crystal	symmetry	method	surface energy σ [J m⁻²]
orthorhombic CuAl3PN5 (101)	No. 20	r²SCAN	2.32